Simulation summary

compound & space group & system & method & remark & result \\
\hline
gas-phase ion-pair formation e⁻ + Mg(EtCp) → Mg⁺ + EtCp⁻ + e⁻ & - & - & ωB97M-V//ωB97X-D3(BJ) & not checked against measurements & 0 K thermochemical limit for the reaction 7.63 eV \\
orthorhombic Si$_2$N$_2$O & Cmc2$_1$ & B$_\text{Si}$, charge 0, spin 1/2, about C1 symmetry, nucleus: Si with 1 O at 1.61 Å and 3 N at 1.69 to 1.81 Å, 1.81 Å from the atom with the most spin, mean of 2 alike & HSE06 & - & ∫(ρ↑ − ρ↓) dV over the atom's Voronoi cell -0.001 electrons; integrated s spin density inside the atomic PAW sphere -0.003 electrons; spin-up minus spin-down p occupation in the atom's PAW sphere -0.008 electrons; atomic d spin population ρ$_d$ (PAW sphere) 0.004 electrons \\
cubic BN & - & Hf$_\text{B}$, 1×10²⁰ cm⁻³ of defects in the +1 charge state, neglecting phonon-carrier scattering & PBEsol (partly with r2SCAN force constants) + T-matrix and Boltzmann transport & the same calculation in r2SCAN missed its lab check on dopants that give free carriers; the defect's scattering is probably a little low; from a small supercell, whose images affect the defect strongly & avg. phonon-defect relaxation rate 1/τ$_{def}$ (f = 3 THz) 130 ns⁻¹; avg. phonon-defect relaxation rate 1/τ$_{def}$ (f = 4 THz) 420 ns⁻¹; avg. phonon-defect relaxation rate 1/τ$_{def}$ (f = 6 THz) 54 ns⁻¹; avg. phonon-defect relaxation rate 1/τ$_{def}$ (f = 8 THz) 59 ns⁻¹; avg. phonon-defect relaxation rate 1/τ$_{def}$ (f = 12 THz) 110 ns⁻¹; avg. phonon-defect relaxation rate 1/τ$_{def}$ (f = 16 THz) 120 ns⁻¹ \\
H + MoF$_5$ → HF + MoF$_4$ (abstraction, gas phase) & - & - & CCSD(T)//ωB97X-D3(BJ) & the same calculation in ωB97M-V missed its lab check on transition metals' reaction enthalpies & Δ$_r$H(298 K) -180.0 kJ/mol \\
C_O+F near the a-SiO$_2$/a-InGaZnO$_4$ interface (model 2) & - & z = 6.6 Å into amorphous InGaZnO$_4$, with z = 0 at interface 1 & HSE06 & one site in one model; shallow levels aren't counted; includes a wider rearrangement of the stack & stable defect charge from VBM to CBM of amorphous InGaZnO$_4$ 3 e \\
gas-phase ion-pair formation e⁻ + ZrCl2(NMe2) → ZrCl2⁺ + NMe2⁻ + e⁻ & - & - & CCSD(T)//ωB97X-D3(BJ) & not checked against measurements & 0 K thermochemical limit for the reaction 11.01 eV \\
w-Zn$_{0.67}$Mg$_{0.33}$O with 8.33% In and 4.17% compensating vacancies on the cation sublattice & - & zero pressure, one Zn$_{26}$Mg$_{16}$In$_4$O$_{48}$ SQS, single-domain state & HSE06 & the same calculation in r2SCAN+rVV10 missed its lab check & piezoelectric charge coefficient (d33) 46.5 pm/V; piezoelectric charge coefficient (d31) -15.2 pm/V; piezoelectric charge coefficient (d15) -6.9 pm/V; effective d33,f of a film clamped by its substrate, along c 21.12 pm/V \\
cubic Y$_2$O$_3$ & - & Cu$_\text{i}$ & DD-RSH-CAM & this charge state isn't settled & r$_{min}$(Cu–O), charge state q = -3 2.06 Å \\